Suzuki-phase Na6MgBr8 / r2SCAN+rVV10 / calculated least direct gap: 5.03 eV
SrYAgS3 in Cmcm / r2SCAN / calculated least direct gap: 2.32 eV
Na2LaYO4 in P2/m / HSE06 / calculated least direct gap: 5.65 eV / calculated band gap with spin-orbit coupling: 5.27 eV
La4N2S3 in C2/m / HSE06 / calculated least direct gap: 2.22 eV / calculated band gap with spin-orbit coupling: 2.17 eV
Ba5Sb2OS in P4/mmm / HSE06 / calculated least direct gap: 1.15 eV / calculated band gap with spin-orbit coupling: 0.94 eV / calculated least direct gap with spin-orbit coupling: 0.94 eV
AuInSe2 in I-42m / HSE06 / calculated least direct gap: 2.72 eV / calculated band gap with spin-orbit coupling: 2.22 eV / calculated least direct gap with spin-orbit coupling: 2.70 eV
Fe2AuBr8 in C2/m / HSE06 / calculated least direct gap: 1.14 eV / calculated band gap with spin-orbit coupling: 1.09 eV
Cs3PaF8 in I4/mmm / HSE06 / calculated least direct gap: 6.77 eV / calculated band gap with spin-orbit coupling: 6.55 eV / calculated least direct gap with spin-orbit coupling: 6.57 eV